{"formula": "SrPdO₃ (strontium palladium oxide)", "sg": "Cmcm, no. 63", "xc": "r2SCAN", "phonon cutoff frequency [cm-1]": 618, "ωLO,max at Γ [cm-1]": 618, "⟨ωph⟩ [cm-1]": 342, "TD derived from the average phonon frequency [K]": 656, "maximum phonon gap width Δω_max [cm-1]": 0, "zero-point energy correction [meV/atom]": 63.6}
{"formula": "CaMgAsO₄F", "sg": "C2/c, no. 15", "xc": "r2SCAN", "phonon cutoff frequency [cm-1]": 893, "ωLO,max at Γ [cm-1]": 893, "⟨ωph⟩ [cm-1]": 381, "TD derived from the average phonon frequency [K]": 730, "maximum phonon gap width Δω_max [cm-1]": 173, "zero-point energy correction [meV/atom]": 70.8}
{"formula": "intermetallic MnAu₄", "sg": "I4/m, no. 87", "xc": "r2SCAN", "phonon cutoff frequency [cm-1]": 170, "⟨ωph⟩ [cm-1]": 99, "TD derived from the average phonon frequency [K]": 190, "maximum phonon gap width Δω_max [cm-1]": 12, "zero-point energy correction [meV/atom]": 18.4, "specific heat capacity at constant volume cV (T = 298 K) [J g⁻¹ K⁻¹]": 0.145}
{"formula": "C₂H₃KN₈O₂", "sg": "P1̄, no. 2", "xc": "r²SCAN+rVV10", "phonon cutoff frequency [cm-1]": 3601, "ωLO,max at Γ [cm-1]": 3601, "⟨ωph⟩ [cm-1]": 878, "TD derived from the average phonon frequency [K]": 1684, "maximum phonon gap width Δω_max [cm-1]": 1196, "zero-point energy correction [meV/atom]": 163.3}